DFT results

the gas-phase dissociation SnFCl3⁺ → SnFCl2⁺ + Cl
functional: ωB97M-V//ωB97X-D3(BJ)
remark: not checked against measurements
0 K dissociation energy: 1.03 eV

NH$_2$⁻ loss from Si(NH$_2$)$_3$⁻ to form Si(NH$_2$)$_2$ in the gas phase
functional: ωB97M-V//ωB97X-D3(BJ)
remark: not checked against measurements
0 K dissociation energy: 2.41 eV

gas-phase dissociation TiCl3(OtBu)⁻ → TiCl2(OtBu)⁻ + Cl
functional: ωB97M-V//ωB97X-D3(BJ)
remark: not checked against measurements
0 K dissociation energy: 4.84 eV

OH neutral loss (Nb(OH)$_2$⁻ → Nb(OH)⁻, gas phase)
functional: ωB97M-V//ωB97X-D3(BJ)
remark: not checked against measurements
0 K dissociation energy: 5.28 eV